DFT (r2SCAN) gives an In atom (bonded to 5 O and 1 H; to 6 O without the defect; 2.36 Å from the defect) at an O vacancy with one H 3.6 Å away (charge -1; as H on metal; the missing O was bonded to 3 In and 1 Ga; the metals nearest to the vacant site are Ga at 1.3 Å, In at 1.7 Å, In at 2.6 Å, In at 2.6 Å and In at 3.7 Å) in amorphous In-Ga oxide (In:Ga = 3:1) (remark: not checked against measurements; a learned potential made the glass; metals trap two of the electrons, and in HSE06 such forms are almost never as stable as charge +1; without the cell's charged background, about 0.2 eV higher per unit of positive charge; with the core hole its sign may differ) an initial-state In 1s binding-energy shift (relative to its element's mean in the defect-free film) of -0.02 eV and an initial-state In 1s binding-energy shift (relative to the same atom without the defect) of 0.26 eV.

DFT (r2SCAN) gives an In atom (neighbours O at 2.08, 2.14, 2.24 and 2.28 Å; H at 1.87 Å; nearest metal In at 3.12 Å; 1.87 Å from the defect) at an O vacancy holding one H (charge +1; as H on metal; the missing O was bonded to 3 In and 1 Zn; nearest metals In at 2.2 Å, In at 2.3 Å, Zn at 2.7 Å, In at 2.7 Å and Zn at 3.6 Å) in amorphous In-Ga-Zn-O (In:Ga:Zn = 10:1:1) (remark: not checked against measurements; a learned potential made the glass; without the cell's charged background, about 0.2 eV higher per unit of positive charge; with the core hole its sign may differ) an initial-state In 1s binding-energy shift (relative to its element's mean in the defect-free film) of 0.84 eV and an initial-state In 1s binding-energy shift (relative to the same atom without the defect) of 0.18 eV.

DFT (r2SCAN) predicts that an In atom (bonded to 4 O; to 5 O without the defect; 2.68 Å from the defect) at interstitial H (charge -1; as H on metal; nearest metals Ga at 1.8 Å, In at 2.0 Å, In at 2.7 Å, Ga at 3.2 Å and In at 3.4 Å) in amorphous indium-gallium oxide (1:2 In:Ga) (remark: not checked against measurements; a learned potential made the glass; usually not the lowest form at this charge; without the cell's charged background, about 0.2 eV higher per unit of positive charge; with the core hole its sign may differ) has an initial-state In 1s binding-energy shift (relative to its element's mean in the defect-free film) of 0.28 eV and an initial-state In 1s binding-energy shift (relative to the same atom without the defect) of 0.01 eV.

DFT (r2SCAN) gives an In atom (bonded to 6 O; 2.31 Å from the defect) at an O vacancy (charge +2; the missing O was bonded to 4 In; nearest metals In at 2.0 Å, In at 2.3 Å, In at 2.5 Å, In at 2.6 Å and In at 3.1 Å) in amorphous In-Ga-Zn-O (In:Ga:Zn = 4:1:1) (remark: not checked against measurements; a learned potential made the glass; includes a lasting rearrangement of the glass; without the cell's charged background, about 0.2 eV higher per unit of positive charge; with the core hole its sign may differ) an initial-state In 1s binding-energy shift (relative to its element's mean in the defect-free film) of -0.14 eV and an initial-state In 1s binding-energy shift (relative to the same atom without the defect) of 0.28 eV.

DFT (r2SCAN) gives an In atom (bonded to 4 O; to 5 O without the defect; 2.20 Å from the defect) at an O vacancy (charge +2; the missing O was bonded to 1 In, 1 Ga and 2 Zn; nearest metals In at 2.2 Å, Zn at 2.3 Å, Ga at 2.5 Å, Zn at 2.6 Å and In at 3.6 Å) in amorphous In-Ga-Zn oxide (In:Ga:Zn = 3:2:1) (remark: not checked against measurements; a learned potential made the glass; includes a lasting rearrangement of the glass; without the cell's charged background, about 0.2 eV higher per unit of positive charge; with the core hole its sign may differ) an initial-state In 1s binding-energy shift (relative to its element's mean in the defect-free film) of 0.86 eV and an initial-state In 1s binding-energy shift (relative to the same atom without the defect) of 0.59 eV.

DFT (r2SCAN) gives an In atom (bonded to 6 O; 3.02 Å from the defect) at interstitial H (charge -1; as H on metal; nearest metals Zn at 1.8 Å, Zn at 1.8 Å, Zn at 2.5 Å, Zn at 2.7 Å and In at 3.0 Å) in amorphous In-Ga-Zn-O (In:Ga:Zn = 1:1:2) (remark: not checked against measurements; a learned potential made the glass; usually not the lowest form at this charge; without the cell's charged background, about 0.2 eV higher per unit of positive charge; with the core hole its sign may differ) an initial-state In 1s binding-energy shift (relative to its element's mean in the defect-free film) of 0.16 eV and an initial-state In 1s binding-energy shift (relative to the same atom without the defect) of -0.01 eV.

DFT (r2SCAN) gives an In atom (bonded to 6 O; 3.33 Å from the defect) at interstitial H (charge +1; as a hydroxyl; nearest metals In at 2.4 Å, Zn at 2.6 Å, In at 2.6 Å, In at 2.9 Å and Ga at 3.0 Å) in amorphous In-Ga-Zn oxide (In:Ga:Zn = 3:1:1) (remark: not checked against measurements; a learned potential made the glass; without the cell's charged background, about 0.2 eV higher per unit of positive charge; with the core hole its sign may differ) an initial-state In 1s binding-energy shift (relative to its element's mean in the defect-free film) of -0.03 eV and an initial-state In 1s binding-energy shift (relative to the same atom without the defect) of 0.03 eV.

DFT (r2SCAN) gives an In atom (bonded to 5 O; to 6 O without the defect; 2.31 Å from the defect) at an O vacancy holding one H (charge +1; as H on metal; the missing O was bonded to 1 In and 2 Ga; nearest metals Ga at 1.9 Å, In at 2.3 Å, Ga at 2.8 Å, In at 3.5 Å and In at 3.6 Å) in amorphous indium-gallium oxide (1:1 In:Ga) (remark: not checked against measurements; a learned potential made the glass; without the cell's charged background, about 0.2 eV higher per unit of positive charge; with the core hole its sign may differ) an initial-state In 1s binding-energy shift (relative to its element's mean in the defect-free film) of 0.07 eV and an initial-state In 1s binding-energy shift (relative to the same atom without the defect) of 0.03 eV.